First-principles data

With PET-OMAD-S (machine-learned potential), we obtain for Si_Sb in Y₄Sb₃ [I-43d] (1 of 12 replaced) a ΔE_sub of 0.7 eV.
Calculations on Ti₂MoNbO₈ [C222] with HSE06 yield a largest local magnetic moment (spin contribution) of 2.426 μB.
Calculations on Au₄VSc [P4/mmm] with PBEsol yield a bulk modulus B of 156 GPa.
Calculations on Zn_Co in inverse Heusler CoMn₂Ge [F-43m] (1 of 8 replaced) with r2SCAN (remark: doubtful) yield a density of electronic states g(E) within roughly 0.4 eV on either side of the Fermi level of 0.539 states/eV per atom, a spin polarization near the Fermi level of 16.26 %, a net spin magnetization integrated over the cell of 21.26 μB and a largest local magnetic moment (spin contribution) of 3.503 μB.
With vdW-DF3-opt2, we obtain for the (110) surface of GaIrGe₂ [Cmcm] (film thickness 3.6 Å) (remark: doubtful) a density of electronic states g(E) within roughly 0.2 eV on either side of the Fermi level of 0.349 states/eV per atom.
Calculations on neutral Bi_S (site 2 of 3) in Bi₃AsS₃ [P2₁/m] (28 atoms per supercell) with r2SCAN yield a mean radial displacement of the defect's first coordination shell (positive outward) of 0.018 Å and a max. displacement of host atoms of 0.173 Å.
Calculations on ordered Ta₀.₅Nb₀.₅N [P3m1] with WC yield a formation energy from the elements of -1.5 eV per atom.
With TASK, we obtain for Al_Ga in GaFeHf₄ [P4/mcc] (1 of 4 replaced) a density of electronic states g(E) within roughly 0.4 eV on either side of the Fermi level of 0.832 states/eV per atom.
Calculations on the (100) surface of VGa3 [I4/mmm] (5.5 Å film) with LDA (remark: doubtful: the cell may not be fully relaxed) yield a net spin moment of 0.2 μ_B/atom.
With PET-OMat-S (machine-learned potential), we obtain for the (110) surface of NiSi [Pmmn] (8.8 Å film) a surface energy σ of 1.0 J/m^2.
Calculations on the (11-20) surface of RuRh2 [P-3m1] (5.3 Å film) with r2SCAN yield a surface energy σ of 2.8 J/m^2.
With SevenNet-l3i5 (machine-learned potential), we obtain for Cu_Mg (12-fold site) in Mg₂Si (magnesium silicide) [Pnma] (1 of 16 replaced) a ΔE_sub of -0.1 eV.
Calculations on ordered Mg₀.₃₇₅Zn₀.₆₂₅O [Pm] with LDA (remark: doubtful: it includes the strain energy of another functional's geometry) yield a formation energy from the elements of -2.2 eV per atom.
Calculations on neutral Ga_As in ordered GaP₀.₅As₀.₅ [P-4m2] (vs. pure elements, 32 atoms/cell) with PBEsol (remark: doubtful) yield a defect formation energy of 1.8 eV.
With EV93, we obtain for AlAg [P-3] a density of electronic states g(E) within roughly 0.4 eV on either side of the Fermi level of 0.210 states/eV per atom.
With r²SCAN+rVV10, we obtain for Sb_Se (5-fold site) in ordered Rb₀.₅K₀.₅FeSe₂ [C2] (1 of 16 replaced) a net spin magnetization integrated over the cell of 1 μB and a largest local magnetic moment (spin contribution) of 3.400 μB.
With HISS, we obtain for neutral V_O (site 4 of 4) in NbTiK₂O₆ [P4mm] (30 atoms per supercell) a net spin magnetization integrated over the cell of 1 μB and a largest local magnetic moment (spin contribution) of 0.504 μB.
With PBEsol, we obtain for Ge₉C [Imm2] a density of electronic states g(E) within roughly 0.2 eV on either side of the Fermi level of 0.056 states/eV per atom.
With r²SCAN+D3(BJ)-ATM+SOC, we obtain for ScI₃ (scandium iodide) [R-3] an average volume per atom of 39 Å^3/atom.
Calculations on LaY2AlO6 [Pmn21] with RS-DDH yield a calculated largest energy gap near the Fermi level of 5.928 eV and a calculated highest occupied to lowest unoccupied eigenvalue gap of 5.928 eV.
Calculations on Cl_S (site 2 of 5) in Cd₃Pb₄S₅Te₂ [Cm] (20% Cl-doped) with PBEsol yield a calculated largest energy gap near the Fermi level of 0.579 eV and a calculated highest occupied to lowest unoccupied eigenvalue gap of 0.000 eV.
With PBEsol, we obtain for Y2Zn2Al [P4/mbm] an average volume per atom of 21 Å^3/atom.
Calculations on P_Si (site 2 of 5) in Ge₉Si₅ [Cm] (1 of 15 replaced) with HSE06 (remark: doubtful: it includes the strain energy of another functional's geometry) yield a ΔE_sub of 0.8 eV.
Calculations on the (11-20) surface of AlCoRhRu [P3m1] (film thickness 6.8 Å) with r2SCAN yield a surface energy σ of 2.3 J/m^2.